Calculated properties

Q: What does r²SCAN+SOC give for Al2GaIn3Sb6 [Cm, monoclinic] (remark: doubtful: it includes the strain energy of another functional's geometry)?
A: The ΔE_mix vs. Cm Ga2AlSb3 and Cm In2AlSb3 is 0.046 meV/atom.